Computed values

| compound | symmetry | theory | mean separation ⟨d⟩ between indium and its 8 closest neighbors [Å] |
|---|---|---|---|
| Nb3Ru6InGa2 | Immm, #71 | r2SCAN | 2.734 |
| Mg3Y6Al2In | Immm | r2SCAN | 3.257 |